Calculated properties

beta-ditantalum nitride
functional: r²SCAN
αV/3 at 300 K (r2SCAN, full QHA): 5.1 ppm/K
fraction of the positive contribution to thermal expansion canceled by modes with negative Grüneisen parameters at 300 K (r2SCAN): 0.00 %
expt.: Ta2N (hexagonal): linear thermal expansion coefficient 5.22 10⁻⁶/K

ordered Sc0.25Al0.75N (Cm, monoclinic)
functional: r²SCAN
αV/3 at 300 K (r2SCAN, full QHA): 3.3 ppm/K
fraction of the positive contribution to thermal expansion canceled by modes with negative Grüneisen parameters at 300 K (r2SCAN): 7 %

monoclinic SrBiO3
functional: r²SCAN
αV/3 at 300 K (r2SCAN, full QHA): 11.7 ppm/K
fraction of the positive contribution to thermal expansion canceled by modes with negative Grüneisen parameters at 300 K (r2SCAN): 0.00 %

Nb3AlC2 (P63/mmc)
functional: r²SCAN
αV/3 at 300 K (r2SCAN, full QHA): 6.4 ppm/K
fraction of the positive contribution to thermal expansion canceled by modes with negative Grüneisen parameters at 300 K (r2SCAN): 0.00 %
minimum principal CTE α_min at 300 K (r2SCAN): 4.8 ppm/K
maximum directional CTE α_max (r2SCAN, 300 K): 6.9 ppm/K